formula & space group & case & method & remark & result \\
\hline
a-In–Ga–Zn–O with cation ratio In:Ga:Zn = 2:1:3 & - & O atom (of a hydroxyl; neighbours In at 2.11 Å (which has 5 O), In at 2.25 Å (6 O); H at 0.980 Å; 0.98 Å from the defect) at interstitial H (charge -1; as a hydroxyl; nearest metals In at 2.5 Å, Zn at 2.7 Å, In at 2.8 Å, In at 2.8 Å and In at 3.1 Å) & LAK ΔSCF on r2SCAN geometries & a learned potential made the glass; it may ionize in a larger cell; metals trap two of the electrons, and in HSE06 such forms are almost never as stable as charge +1; includes a lasting rearrangement of the glass; without the cell's charged background, about 0.2 eV higher per unit of positive charge & O 1s core-level shift (CLS) from the mean O binding energy in the pristine film 1.07 eV \\
a-InGaZnO4 (low density, 5.24 g/cc) & - & O atom (bonded to 2 In and 1 Zn; 2.28 Å from the defect) at interstitial H (charge +1; as a hydroxyl; nearest metals In at 2.6 Å, In at 2.7 Å, In at 2.7 Å, Zn at 2.7 Å and Zn at 3.6 Å) & HSE06 on r2SCAN geometries & such values missed their lab check; a learned potential made the glass & ¹⁷O NMR quadrupolar coupling parameter C_Q 3.33 MHz \\
amorphous H12Si108 (a-Si:H, 10 at.% H) & - & reaction Si-Si + NH3 → Si-NH2 + H-Si of one molecule with one Si-Si bond, at the bond with the lowest transition state found & r2SCAN on r2SCAN+rVV10 geometries & barely checked against measurements; a learned potential made the glass; probably about 0.2 eV too low, to judge by coupled cluster on molecules; includes the molecule's move from another atom, where it may react more easily & Ea (from the molecule's lowest state next to the bond) 1.83 eV \\
titanium disilicide & Fddd, no. 70 & O substituting for Si in an off-center position, with a the shortest axis and c the longest & r²SCAN & not checked against measurements & formation energy relative to the most stable O site in the extreme Ti-rich limit, where a native defect has zero formation energy 0.00 eV; formation energy relative to the most stable O site in the extreme Si-rich limit, where a native defect has zero formation energy 2.60 eV; formation energy relative to the most stable O site, at the midpoint of the chemical potential range 0.61 eV \\
rupture of the Si–N linkage of SiF3–NH2 (a molecular model of silicon nitride) on reaction with the F⁻ ion in water & - & 3 further explicit waters, etchant at 1 mol/L, associative path & ωB97M-V/SMD//B3LYP-D4 & this method missed its lab check; the change with temperature is unreliable; rough, as its top isn't a saddle; ωB97M-V's Si-N barriers are far below those from measured etch rates & largest free energy barrier at 80 °C measured from the reactants or any preceding minimum 49.5 kJ mol⁻¹; log10 k (Eyring, per bond, k in s⁻¹, 80 °C, 1 M etchant) 5.5 \\
ordered Hf0.5Zr0.5O2 & Pc, no. 7 & defect pair of interstitial O and an interstitial H atom, polar orthorhombic phase, Hf and Zr in alternate (001) planes, charge 0, spin 1/2, about C1 symmetry, nucleus: Zr with 7 O at 2.10 to 2.24 Å, 3.6 Å from the atom with the most spin & DD-PBE0 on HSE06 geometries & this charge is never the stable one; the isotropic part is numerically unsure by about 3 MHz; the isotropic part lacks core polarization & a_iso(⁹¹Zr) 7.02 MHz \\
a-In–Ga–Zn–O with cation ratio In:Ga:Zn = 3:1:1 & - & O atom (bonded to 3 In and 1 Ga; 2.77 Å from the defect) at an O vacancy holding one H (charge -1; as H on metal; the missing O was bonded to 2 In and 1 Zn; nearest metals In at 1.6 Å, In at 2.1 Å, In at 2.2 Å, Zn at 2.6 Å and Zn at 3.1 Å) & r²SCAN & such values missed their lab check; a learned potential made the glass; it may ionize in a larger cell; metals trap two of the electrons, and in HSE06 such forms are almost never as stable as charge +1 & ¹⁷O NMR quadrupolar coupling parameter C_Q -1.97 MHz; electric-field-gradient (EFG) asymmetry η 0.40 \\
beta-Ni3Sb & - & r2SCAN structure & GGA-PBEsol & the lattice has imaginary phonons at 295 K in one or more functionals & average carrier speed at the Fermi level 5.54 ×10⁵ m/s \\
Si(100)-2×1:H, with a single H on every dimer atom & - & reaction aniline → NHPh* + H* (by N-H scission, opening one of the surface's Si-Si bonds), 1.18 nm² cell, gas at 10 Pa & transition-state theory on rev-vdW-DF2//r2SCAN+rVV10 & this method missed its lab check on sticking probabilities; the product can fall back, so it assumes a further step that takes 1 s; the saddle covers only part of the step & log₁₀ of the net reaction rate per surface site (s⁻¹) at 150 °C, side reactions ignored -9.5; log₁₀ of the net reaction rate per surface site (s⁻¹) at 250 °C, side reactions ignored -8.1; log₁₀ of the net reaction rate per surface site (s⁻¹) at 350 °C, side reactions ignored -8.6; log₁₀ of the net reaction rate per surface site (s⁻¹) at 450 °C, side reactions ignored -9.2 \\
wurtzite GaN & P63mc & Ni on Ga's site, net spin 3 μB at charge 0 and 2 μB at charge -1 & HISS & such barriers missed their lab check, and real ones can be far lower & non-radiative electron-capture barrier by Marcus theory, starting from charge state 0 1.29 eV; Marcus-theory energy barrier to hole capture, initial charge -1 0.45 eV \\
initially bare cubic TaN(100), after replacing 2.6 N per nm² by O & - & 0.77 nm² cell & r2SCAN+rVV10 & a rebuilt layer, which a real surface needn't reach; r2SCAN+rVV10's magnetism here may be an artefact; the starting surface has a lower form & E_vac − EF 4.75 eV; work function change relative to the unmodified surface 1.63 eV \\
carbon & Fd-3m, no. 227 & Al on a lattice site, in its lowest form at each charge & r²SCAN & - & Ω_rel for q = +1 with EF at the valence-band maximum 10.3 Å3; relaxation volume in charge state +1 with the Fermi level at the conduction band minimum 11.1 Å3; rate of change of the formation energy with equibiaxial tensile strain in (001), charge +1, Fermi level at the top of the valence band -517 meV/%; dE_f/dε for uniaxial stress ∥ [110] (ε > 0 in tension, q = +1, EF = E_VBM, min. over orientations) -281 meV/%; formation energy change per unit tensile strain under [110] uniaxial stress, highest value over orientations, q = +1, EF at the valence band maximum -230 meV/% \\
WOCl2* → WOCl* + Cl* on W(110) & - & - & optB88-vdW//rev-vdW-DF2 & the same calculation in rev-vdW-DF2 missed its lab check & forward activation barrier from the adsorbed reactant 0.23 eV \\
gaseous Sn(C10H21N2)(hmds) (C10H21N2 has SMILES CC(C)(C)N=CC[N-]C(C)(C)C) & - & from the crystal with space group P-1, 2 formula units per primitive cell, an ordered model of a disordered crystal & rev-vdW-DF2 & - & permanent electric dipole moment (μ) 4.97 D; mean Sn–N bond distance 2.227 angstrom \\
α-cristobalite SiO2(101) with 4.9 single silanols per nm² & - & reaction O-AlMeCl* + H2O → O-AlCl(OH)* + CH4 (co-reactant's ligand exchange; following O-H* + AlMe2Cl → O-AlMeCl* + CH4; the grafted Al is bonded to one O and one OH of the surface), 1.63 nm² cell & transition-state theory on RPBE//r2SCAN+rVV10 & r2SCAN+rVV10 missed its lab check on barriers & log10 k_ads→TS (k in s⁻¹) at 400 °C 3.8 \\
free-standing θ-Al2O3(001) slab (C2/m) with 4 cation layers & - & indexed on a 11.8 × 2.9 × 5.6 Å cell, bare & r2SCAN+rVV10 & not checked against measurements; it may have no barrier to the lower form; only metastable & surface stress fxx (x along the 2.90 Å cell edge, tensile > 0) 5.77 N/m; surface stress perpendicular to the 2.90 Å cell edge (tensile positive) 4.97 N/m; shear surface stress along the 2.90 Å cell edge (absolute value) 0.00 N/m \\